r²SCAN+SOC predicts that C16H13Br2ClN2O3 in P21, no. 4 has a valence-band spin splitting Δ_v of 0.00 meV and a spin-orbit-induced spin splitting in the conduction band of 0.00 meV.
r²SCAN+rVV10 predicts that Sb2OTe2 in C2/m, no. 12 has a formation energy per atom of -0.52 eV per atom.
r²SCAN+U shifted to the HSE06 gap gives Ac2MgMnO6 in Fm-3m, no. 225 a direct absorption onset at α = 10 μm⁻¹ of 4.60 eV, an α at 589 nm (direct transitions only) of 0.00 per μm and an ideal solar conversion efficiency of a 0.5 micron thick PV cell without phonon-assisted absorption of 0.0 %.
r2SCAN predicts that Nb2V3W6 in C2/m has a shortest V–W bond length of 2.66 Å, a distance between nearest tungsten atoms of 2.66 Å and a shortest Nb–V bond length of 2.73 Å.
r²SCAN+rVV10 gives La6BiSb5 in C2/m, no. 12 an elastic stiffness C46 of 19.0 GPa.
r2SCAN gives La3AgSn2 in Pnma an absolute value of the spin moment μ_S at the La site (SOC included) of 0.22 μ_B and a net spin magnetic moment including spin–orbit interaction of 1.91 μB per formula unit.
r²SCAN+U gives Ra3CoTa2O9 in P-3m1, no. 164 a magnetic moment per atom of 0.00 μB per atom.
r2SCAN gives ScIr2Ga7 in I4/mmm, no. 139 a Ga 4p electron count per atom (filled states) of 2.0 and a centre of gravity of the occupied Ga 4p states with respect to the Fermi energy of -3.86 eV.
r2SCAN gives ScMgPtAu in F-43m, no. 216 an elastic stiffness C11 of 155 GPa, an elastic stiffness C12 of 106 GPa and an elastic stiffness C44 of 55.0 GPa.
r2SCAN gives Y2Co2NiB6 in Cmmm, no. 65 an Y 4d PDOS at E_F (states/eV/Y atom) of 0.24, a Co 3d PDOS at E_F (states/eV/Co atom) of 0.65, a Ni 3d PDOS at E_F (states/eV/Ni atom) of 0.50 and a B 2p PDOS at E_F (states/eV/B atom) of 0.18.
r²SCAN+rVV10 gives Ca2CeThAs4 in P2/m, no. 10 a shortest Ce–As bond length of 2.93 Å, a shortest Th–As bond length of 2.96 Å and a shortest Ca–As bond length of 3.02 Å.
r2SCAN gives D022 Pd3Tl a plasma frequency of 5.75 eV, an RMS Fermi velocity of 7.86 ×10⁵ m/s, a bulk resistivity × electron mean free path of 11.9 ×10⁻¹⁶ Ω m², a plasma frequency along the direction where it is lowest of 5.46 eV, a maximum plasma energy ħω_p of 6.29 eV and a ρλ along the most favorable axis of 9.95 ×10⁻¹⁶ Ω m².
r2SCAN predicts that Sc2ZnGa3 in P3m1, no. 156 (remark: metallic, and in good metals electrons carry most of the heat) has a ratio of bulk modulus to shear modulus of 1.31, a longitudinal speed of sound of 5.62 km/s, a transverse elastic wave velocity v_t of 3.45 km/s, an average sound velocity of 3.81 km/s, a θ_D of 438 K and a minimum lattice thermal conductivity of 1.0 W m⁻¹ K⁻¹.
r²SCAN+rVV10 predicts that Cu2ReCl6 in R-3 has a separation of the two highest valence bands in the VBM spin channel of 0.00 eV.
r2SCAN gives Ba(OH)2 in P21/c, no. 14 an energy above the convex hull of 0.0 meV per atom, a cohesive energy of 4.42 eV per atom and a mass density of 4.58 g cm⁻³. In experiments on Ba(OH)2 (P21/c), the density is 4.495 g/cm³ (monoclinic).
r2SCAN predicts that Y2IrAgAl4 in Amm2, no. 38 has an Y 4d PDOS at E_F (states/eV/Y atom) of 0.60, an Ir 5d PDOS at E_F (states/eV/Ir atom) of 0.32, an Ag 4d PDOS at E_F (states/eV/Ag atom) of 0.042 and an Al 3p PDOS at E_F (states/eV/Al atom) of 0.25.
r2SCAN predicts that HfH2Se in R3m has a ratio of bulk modulus to shear modulus of 1.49, a longitudinal speed of sound of 4.89 km/s, a transverse elastic wave velocity v_t of 2.91 km/s, an average sound velocity of 3.22 km/s, a θ_D of 419 K and a minimum lattice thermal conductivity of 1.1 W m⁻¹ K⁻¹.
r²SCAN+U predicts that LiFe(AsO4)(CO3) in P1, no. 1 has a V/N of 12.8 Å3/atom.
r2SCAN predicts that BaYMg4 in F-43m has a mean Bader basin volume V_Bader of Ba of 31.4 Å³, a mean Bader basin volume V_Bader of Y of 27.9 Å³ and a mean Bader basin volume V_Bader of Mg of 29.4 Å³.
r2SCAN gives MgTiZn2 in P4/mmm, no. 123 a Bader partial charge averaged over Mg sites of 1.52 e, a Bader partial charge averaged over Ti sites of 1.06 e and a Bader partial charge averaged over Zn sites of -1.29 e.
r2SCAN gives La6NiAu2N in P21/c, no. 14 a density of states at the Fermi energy including spin-orbit interaction of 0.81 per eV per atom.
r2SCAN predicts that La2B3C2 in Cmmm has a plasma frequency of 4.26 eV, an RMS Fermi velocity of 5.30 ×10⁵ m/s, a bulk resistivity × electron mean free path of 15.1 ×10⁻¹⁶ Ω m², a plasma frequency along the direction where it is lowest of 3.71 eV, a maximum plasma energy ħω_p of 5.17 eV and a ρλ along the most favorable axis of 10.6 ×10⁻¹⁶ Ω m².
r2SCAN gives YScAu2 in P4/mmm an imaginary part of the interband dielectric function at 3 eV of 7.4 and an imaginary part of the interband dielectric function at 5 eV of 5.9.
r²SCAN+rVV10 predicts that CoCrSe2 in Pmm2, no. 25 has a Bader partial charge averaged over Co sites of 0.43 e, a Bader partial charge averaged over Cr sites of 1.03 e and a Bader partial charge averaged over Se sites of -0.73 e.